DFT (PBEsol) predicts that Pb2 S1 Se1(110) (No. 123) (9.0 Å thick) has an ionization potential of 4.36 eV.